DFT results

compound  case  functional  remark  adsorption energy (negative if bound) [eV]
SiCl2 adsorbed on Si(100)-(2×1), with one H on each dimer atom  coverage 0.85 per nm², intact  ωB97M-V//r2SCAN+rVV10  not checked against measurements; at best metastable, as a reacted form is lower in r2SCAN+rVV10  -0.54
Hf(OiPr)4 adsorbed on α-cristobalite SiO2(101) with 4.9 single silanols per nm²  molecular adsorption, coverage 0.61 nm⁻²  rev-vdW-DF2//r2SCAN+rVV10  the same calculation in r2SCAN+rVV10 missed its lab check; counts from the monomer, though the vapour can be largely dimers; at best metastable, as a reacted form is lower in r2SCAN+rVV10  -1.43
trimethyl(pyrrolidino)silane adsorbed on amorphous Al2O3 with 7.2 OH per nm²  coverage 0.90 per nm², intact  ωB97M-V//r2SCAN+rVV10  not checked against measurements; one small patch, and a learned potential made the glass; the surface is metastable, as it has a lower form; a bond of the surface opens  -1.36
amorphous HfO2 bearing 6.7 OH per nm², with adsorbed CO  molecular adsorption, coverage 0.84 nm⁻²  RPA+rSE@PBEsol//r2SCAN+rVV10  not checked against measurements; probably bound too strongly, as single excitations are large; one small patch, and a learned potential made the glass  -0.47
Mo(C6H6)2 on Ru(0001) with one hcp-hollow O per four surface Ru atoms in a (2×2) arrangement  molecular adsorption, coverage 0.99 nm⁻²  r2SCAN+rVV10  not checked against measurements; at best metastable, as a reacted form is lower in r2SCAN+rVV10  -1.46